Computed values

When subsurface O migration toward the (0001) surface of Ru (absorbed O (up to 2.15 Å deep) to adsorbed, each in its lowest-energy site, 1.7 atoms/nm²) is calculated with rev-vdW-DF2, the overall barrier (without zero-point energy) is 0.46 eV, the zero-point correction to the barrier is -0.04 eV and the rate prefactor (300 °C) is 1e+13 s⁻¹.